compound; space group; case; theory; remark; E_vac − E_CBM [eV]; measured
ordered Ga0.5Sc0.5N (11-20) surface; R3m, No. 160; 9.9 Å thick; LDA; -; 2.60; -
rutile stannic oxide (001) surface; P42/mnm, No. 136; 8.1 Å thick; PBE; -; 5.93; SnO2 (P42/mnm): electron affinity 4.3 eV
HfSSe; -; 2D sheet; HSE06; doubtful; 5.47; -
cubic diamond (carbon); -; (111) surface plane, 4.1 Å film with H-terminated surfaces; PBE0@PBE; -; 0.55; -
AlB2P3 (11-20) surface; P3m1, No. 156; 8.5 Å thick; PBE; -; 4.70; -
GeSb2S2Te2; R3m, No. 160; 2D sheet, 1 monolayer; PBEsol; doubtful; 5.89; -
ordered Ga0.5Al0.5As; -; film, in (11-20) orientation,, roughly 8 Å in thickness, a {110} face of the cubic parent, outermost arsenic substituted with phosphorus; PBE; -; 4.10; -
zirconium orthosilicate (100) surface; I-4m2, No. 119; 3.7 Å thick; HSE06@PBE; -; 2.99; -
cadmium tetraphosphide (010) surface; P21/c, No. 14; 10.2 Å thick; PBEsol; doubtful: the cells may differ in a second way, such as a distortion that only some of them made, so their differences needn't come from the stated change; 4.29; -
diamond cubic silicon (111) surface; -; 15.8 Å film with H-terminated surfaces; r2SCAN; -; 3.77; -
anti-CdCl2-type caesium oxide (11-20) surface; R-3m, No. 166; 8.2 Å thick; PBEsol; -; 1.28; Cs2O (R-3m): electron affinity 0.6 eV
Bi2SbAsSe3Te3; -; 2D sheet; WC; doubtful; 4.78; -
calcium molybdate; -; film, in (001) orientation,, film thickness ~8 Å; PBEsol; -; 4.10; -
RbYCdAs2 (010) surface; Cmc21, No. 36; 7.5 Å thick; PBE; -; 2.91; -
ordered Mg0.2Zn0.8Se0.2Te0.8 (100) surface; Imm2, No. 44; 8.7 Å thick; PBEsol; -; 3.52; -
MgSiP2; Pna21; (010) surface, 4.0 Å film; PBEsol; -; 4.28; -
barium tungstate (110) surface; I41/amd, No. 141; 8.5 Å thick; HSE06@PBE; -; 2.17; -
Ga3P2Sb (010) surface; Imm2, No. 44; 12.2 Å thick; PBE; -; 4.04; -
ordered In0.5Al0.5As0.5Sb0.5 (11-20) surface; R3m, No. 160; 6.5 Å thick; revPBE+D3; -; 4.53; -
PbSbAsO6 (11-20) surface; P312, No. 149; 10.4 Å thick; HSE06@PBE; -; 4.42; -
brucite-type H2ZnO2; -; 2D sheet, 2-layer stack; revPBE+D3(BJ); -; 0.95; -
Ge2BiSbTe5 (010) surface; Cm, No. 8; 12.1 Å thick; LDA; -; 4.26; -
MgHg2Zn3O6 (100) surface; C2, No. 5; 5.1 Å thick; PBE; -; 4.13; -
hexagonal WO3; P6/mmm; (11-20) surface, 12.3 Å film; PBEsol; -; 6.33; WO3 (P21/c): electron affinity 6.4 eV
Sn2GeSe6; R-3, No. 148; 2D sheet, 3-layer stack; HSE06; -; 5.33; -
Ge2Al2Se5; P-3m1; sheet, 1 layer; r2SCAN; -; 5.23; -
niobium(V) oxide (010) surface; Pmmn, No. 59; 6.4 Å thick; r2SCAN; -; 3.74; Nb2O5 (phase not stated): electron affinity 4.25 eV (from conduction band minimum versus vacuum)
InAl2PAs2 (100) surface; Imm2, No. 44; 6.1 Å thick; PBE+D3(BJ); -; 4.91; -
boron arsenide; P3m1, No. 156; 2D sheet, 2-layer stack; rev-vdW-DF2; doubtful; 4.39; -
ordered Sb2Se0.5Te2.5; C2/m, No. 12; 2D sheet, 1 monolayer; r2SCAN; -; 4.25; -
gallium(III) nitride; -; film, in (110) orientation,, thickness of about 11 Å, with substitution of the outermost Ga by B; PBE; -; 4.88; -
tin(IV) selenide (001) surface; Fd-3m, No. 227; 8.3 Å thick; HSE06@PBE; -; 5.16; SnSe2 (P-3m1): electron affinity 5.18 eV (n-type)